Task: estimate the r²SCAN+D3(BJ)-ATM result for the (101) surface of CaZn4Al2 in I4/mmm (8.2 Å film) (remark: doubtful).
Answer: density of states within about 0.2 eV of the Fermi level 0.415 states/eV per atom

Task: estimate the DFT-r2SCAN result for the (110) surface of Sc3Ru2Cu in P4/mmm, tetragonal (9.1 Å slab) (remark: doubtful).
Answer: density of states within about 0.2 eV of the Fermi level 0.648 states/eV per atom

Q: What does r²SCAN-L give for V4AuC2S in P-6m2, hexagonal?
A: The density of states within about 0.2 eV of the Fermi level is 0.703 states/eV per atom.

Q: What does DFT-r2SCAN give for SrCuGe in P-6m2, hexagonal?
A: The density of states within about 0.2 eV of the Fermi level is 0.564 states/eV per atom and the mean Fermi velocity is 5.137 10⁵ m/s.

Q: What does DFT-PBEsol give for the (101) surface of ordered Hf0.5Ti1.5Mn in P4/mmm, tetragonal (11.4 Å slab)?
A: The density of states within about 0.2 eV of the Fermi level is 1.044 states/eV per atom, the spin polarisation near the Fermi level is -14.96 % and the largest spin moment on one atom is 2.942 μB.

Task: estimate the optB88-vdW result for the (110) surface of Ti2MoAu in Fm-3m (8.9 Å film).
Answer: density of states within about 0.2 eV of the Fermi level 0.946 states/eV per atom

Q: What does DFT-HSE06 give for the (100) surface of IrRh2Co4 in C2/m, monoclinic (12.7 Å slab)?
A: The density of states within about 0.2 eV of the Fermi level is 0.403 states/eV per atom, the spin polarisation near the Fermi level is -29.08 % and the largest spin moment on one atom is 2.335 μB.

Q: What does mBEEF give for the (110) surface of Y2RhPd in Fm-3m (4.8 Å film) (remark: doubtful)?
A: The density of states within about 0.2 eV of the Fermi level is 0.542 states/eV per atom.

Q: What does r²SCAN+rVV10 give for the (010) surface of La3FeAu in C2/m, monoclinic (7.7 Å slab)?
A: The density of states within about 0.2 eV of the Fermi level is 0.991 states/eV per atom, the spin polarisation near the Fermi level is -10.64 % and the largest spin moment on one atom is 1.712 μB.

Task: estimate the DFT-HSE06 result for a film, in (100) orientation, of ZrRu2Si2 (thickness ≈ 8 Å, indices referred to the ordered cell, Pd substituted for the outermost Ru).
Answer: density of states within about 0.2 eV of the Fermi level 0.428 states/eV per atom, spin polarisation near the Fermi level 13.35 % and largest spin moment on one atom 0.331 μB

Task: estimate the DFT-HSE06 result for the (100) surface of CaLa2Ni2 in Cmmm, orthorhombic (8.3 Å slab).
Answer: density of states within about 0.2 eV of the Fermi level 0.709 states/eV per atom

Q: What does DFT (LDA) give for the (100) surface of ZrCoGe in P4/nmm, tetragonal (13.3 Å slab)?
A: The density of states within about 0.2 eV of the Fermi level is 0.768 states/eV per atom.